First-principles data

formula & space group & functional & result \\
\hline
Tl2Sr(SeO4)2 & R-3m & r2SCAN & n(O 2p) per atom summed over filled states 4.9; occupied O 2p band centre relative to the VBM -2.08 eV \\
Ru$_{3}$V$_{2}$ & I4/mmm & r2SCAN & n(V 3d) per atom summed over filled states 3.8; centre of gravity of the occupied V 3d states with respect to the Fermi energy -3.00 eV; n(Ru 4d) per atom summed over filled states 7.3; centre of gravity of the occupied Ru 4d states with respect to the Fermi energy -3.28 eV \\
PdV$_{2}$TiN & P4/mmm & r2SCAN & n(N 2p) per atom summed over filled states 4.2; centre of gravity of the occupied N 2p states with respect to the Fermi energy -5.74 eV \\
Co$_{2}$La$_{2}$Te & P6$_{3}$/mmc & r2SCAN & n(La 5d) per atom summed over filled states 2.2; centre of gravity of the occupied La 5d states with respect to the Fermi energy -2.38 eV; n(La 4f) per atom summed over filled states 0.2; centre of gravity of the occupied La 4f states with respect to the Fermi energy -1.82 eV; n(Co 3d) per atom summed over filled states 7.8; centre of gravity of the occupied Co 3d states with respect to the Fermi energy -2.36 eV \\
Ag$_{2}$EuSi$_{2}$ & I4/mmm & r2SCAN & n(Si 3p) per atom summed over filled states 3.1; centre of gravity of the occupied Si 3p states with respect to the Fermi energy -3.08 eV \\
In$_{2}$BaSb$_{4}$ & Pnma & r2SCAN+rVV10 & n(Ba 5p) per atom summed over filled states 6.0; occupied Ba 5p band centre relative to the VBM -14.12 eV; n(In 5s) per atom summed over filled states 1.2; occupied In 5s band centre relative to the VBM -5.86 eV; n(In 5p) per atom summed over filled states 1.8; n(Sb 5s) per atom summed over filled states 1.7 \\
PdZr$_{2}$ & I4/mcm & r2SCAN & n(Zr 4d) per atom summed over filled states 3.0; centre of gravity of the occupied Zr 4d states with respect to the Fermi energy -1.45 eV; n(Pd 4d) per atom summed over filled states 9.1; centre of gravity of the occupied Pd 4d states with respect to the Fermi energy -4.00 eV \\
CaAlSiO4F & C2/c & r2SCAN & n(F 2p) per atom summed over filled states 5.7; occupied F 2p band centre relative to the VBM -5.25 eV \\
TlGeTaS5 & P-1 & r2SCAN & n(Ta 5d) per atom summed over filled states 3.5; n(S 3p) per atom summed over filled states 4.5; occupied S 3p band centre relative to the VBM -2.17 eV \\
HgBiYO$_{4}$ & C2/m & r2SCAN & n(Y 4d) per atom summed over filled states 1.2; occupied Y 4d band centre relative to the VBM -2.93 eV; n(Bi 6s) per atom summed over filled states 1.8; occupied Bi 6s band centre relative to the VBM -8.33 eV; n(Bi 6p) per atom summed over filled states 1.3; occupied Bi 6p band centre relative to the VBM -3.93 eV \\
BiZrIrO6 & P-31c & r2SCAN & n(Ir 5d) per atom summed over filled states 6.4; centre of gravity of the occupied Ir 5d states with respect to the Fermi energy -4.52 eV; n(O 2p) per atom summed over filled states 4.9; centre of gravity of the occupied O 2p states with respect to the Fermi energy -3.96 eV \\
MgAg$_{2}$F$_{4}$ & Cmmm & r2SCAN & n(Ag 4d) per atom summed over filled states 9.9; occupied Ag 4d band centre relative to the VBM -0.98 eV; n(F 2p) per atom summed over filled states 5.8; occupied F 2p band centre relative to the VBM -3.55 eV \\
TcRb$_{2}$Cl$_{2}$F$_{4}$ & C2/m & r2SCAN & n(Rb 4p) per atom summed over filled states 6.0; occupied Rb 4p band centre relative to the VBM -9.30 eV; n(Tc 4d) per atom summed over filled states 4.7; occupied Tc 4d band centre relative to the VBM -3.22 eV; n(Cl 3p) per atom summed over filled states 5.5; occupied Cl 3p band centre relative to the VBM -2.43 eV \\
PtPdRhNb & I-4m2 & r2SCAN & n(Pt 5d) per atom summed over filled states 8.8; centre of gravity of the occupied Pt 5d states with respect to the Fermi energy -3.80 eV \\
PtRhBa$_{2}$Ge & P4/nmm & r2SCAN & n(Ba 5p) per atom summed over filled states 6.0; centre of gravity of the occupied Ba 5p states with respect to the Fermi energy -13.80 eV; n(Rh 4d) per atom summed over filled states 8.4; centre of gravity of the occupied Rh 4d states with respect to the Fermi energy -2.89 eV; n(Pt 5d) per atom summed over filled states 9.5; centre of gravity of the occupied Pt 5d states with respect to the Fermi energy -2.70 eV \\
Mg(NH$_{3}$)(H$_{5}$BN)$_{2}$ (magnesium amidoborane monoammoniate) & P2$_{1}$/c & r2SCAN+rVV10 & n(N 2p) per atom summed over filled states 4.4; occupied N 2p band centre relative to the VBM -4.32 eV; n(H 1s) per atom summed over filled states 0.7; occupied H 1s band centre relative to the VBM -4.04 eV; n(B 2p) per atom summed over filled states 2.4; occupied B 2p band centre relative to the VBM -2.39 eV \\
C$_{12}$H$_{16}$OSi & P2$_{1}$ & r2SCAN+rVV10 & n(O 2p) per atom summed over filled states 4.6; occupied O 2p band centre relative to the VBM -4.12 eV \\
AlInZr & I4$_{1}$/amd & r2SCAN & n(Al 3p) per atom summed over filled states 2.0; centre of gravity of the occupied Al 3p states with respect to the Fermi energy -3.56 eV \\
HfFeRuSi & F-43m & r2SCAN & n(Hf 5d) per atom summed over filled states 3.1; occupied Hf 5d band centre relative to the VBM -3.29 eV; n(Fe 3d) per atom summed over filled states 7.0; occupied Fe 3d band centre relative to the VBM -1.65 eV; n(Ru 4d) per atom summed over filled states 7.5; occupied Ru 4d band centre relative to the VBM -3.05 eV \\
ZnSiO$_{3}$ (zinc metasilicate) & Pbca & r2SCAN & n(Zn 3d) per atom summed over filled states 9.9; occupied Zn 3d band centre relative to the VBM -3.91 eV; n(Si 3p) per atom summed over filled states 0.9; occupied Si 3p band centre relative to the VBM -4.61 eV; n(O 2p) per atom summed over filled states 5.2; occupied O 2p band centre relative to the VBM -2.88 eV \\
Sc5CuIn4 & P4/mmm & r2SCAN & n(In 5p) per atom summed over filled states 2.5; centre of gravity of the occupied In 5p states with respect to the Fermi energy -2.56 eV \\
C$_{10}$H$_{10}$Br$_{2}$Cl$_{4}$N$_{2}$O$_{2}$U & C2/m & r2SCAN+rVV10 & n(N 2p) per atom summed over filled states 3.5; occupied N 2p band centre relative to the VBM -6.62 eV; n(H 1s) per atom summed over filled states 0.6; occupied H 1s band centre relative to the VBM -6.00 eV; n(U 6d) per atom summed over filled states 1.8; occupied U 6d band centre relative to the VBM -2.44 eV \\
Pt$_{2}$Zr$_{4}$O & Fd-3m & r2SCAN & n(Zr 4d) per atom summed over filled states 2.9; centre of gravity of the occupied Zr 4d states with respect to the Fermi energy -2.77 eV; n(Pt 5d) per atom summed over filled states 8.8; centre of gravity of the occupied Pt 5d states with respect to the Fermi energy -4.31 eV; n(O 2p) per atom summed over filled states 4.9; centre of gravity of the occupied O 2p states with respect to the Fermi energy -7.11 eV \\
In$_{2}$Ca$_{6}$ON & Fm-3m & r2SCAN & n(In 5s) per atom summed over filled states 1.6; centre of gravity of the occupied In 5s states with respect to the Fermi energy -5.24 eV; n(In 5p) per atom summed over filled states 3.4; centre of gravity of the occupied In 5p states with respect to the Fermi energy -0.90 eV; n(O 2p) per atom summed over filled states 5.4; centre of gravity of the occupied O 2p states with respect to the Fermi energy -4.02 eV \\